Simulation summary

Within r2SCAN, LuRuB2 (Pnma) is found to have a worst-axis resistivity scaling figure of merit ρ_0 × λ of 24.7 ×10⁻¹⁶ Ω m².